DFT results

1. Al₆Au₃Co (P3m1), neutral Au vacancy (V(Au)) (next to 8 Al and 3 Au), 40 atoms/cell: OFR2 density of states within about 0.4 eV of the Fermi energy 0.244 states/eV per atom